Calculated properties

TASK predicts that oxygen vacancy near the a-SiO2/a-InGaZnO4 interface (0.3 Å from interface 1 in a-SiO2, coordinated by 1 In, 1 Si and 1 Zn) (remark: one site in one model; a metastable level in HSE06; the same calculation in HSE06 missed its lab check) has a transition level above valence band of amorphous InGaZnO4 (+1/0) of 1.57 eV.

TASK predicts that V_Ga + H near the interface of an amorphous Al2O3 film on amorphous InGaZnO4 (at a depth of 2.2 Å in amorphous InGaZnO4 from interface 1) (remark: one site in one model; a metastable level in HSE06; the passivant doesn't stay bonded at the defect; includes a wider rearrangement of the stack; its depth differs with its charge; the same calculation in HSE06 missed its lab check) has a transition level above valence band of amorphous InGaZnO4 (+2/+1) of 1.20 eV.